Calculated properties

| Formula | Space group | System | Method | Remark | Result |
|---|---|---|---|---|---|
| hexagonal Sb2Te | P-3m1 | holes | r²SCAN + SOC | The undoped crystal's own electrons and holes change the coefficient by 10 μV/K or more up to 10¹⁹ per cm³ at 300 K, up to 10²⁰ at 600 K and up to 10²⁰ at 900 K, and the second set's often at heavier doping and lower temperature too. Those values, of which some even have their sign reversed, hang on the gap, and on giving electrons and holes the same relaxation time. r2SCAN usually makes a gap too narrow | thermopower at 300 K for a doping level of 1e+18 cm⁻³ 53 μV K⁻¹; thermopower at 300 K for a doping level of 1e+19 cm⁻³ 118 μV K⁻¹; thermopower at 300 K for a doping level of 1e+20 cm⁻³ 75 μV K⁻¹; thermopower at 300 K for a doping level of 1e+21 cm⁻³ 17 μV K⁻¹ |
| Co4Pt5 | I4/mmm | - | DFT-r2SCAN | - | percent change in lattice parameter a per 1% change in volume 0.31; percent change in lattice parameter c per 1% change in volume 0.38 |
| CsAgBr2 | Cmcm | holes | HSE06 + SOC | - | thermopower at 600 K for a doping level of 1e+18 cm⁻³ 717 μV K⁻¹; thermopower at 600 K for a doping level of 1e+19 cm⁻³ 519 μV K⁻¹; thermopower at 600 K for a doping level of 1e+20 cm⁻³ 320 μV K⁻¹; thermopower at 600 K for a doping level of 1e+21 cm⁻³ 124 μV K⁻¹ |
| BaSn3 | P63/mmc | - | DFT-r2SCAN | - | one-dimensional rms displacement of Ba atoms at 0 K 0.044 Å; one-dimensional rms displacement of Sn atoms at 0 K 0.044 Å |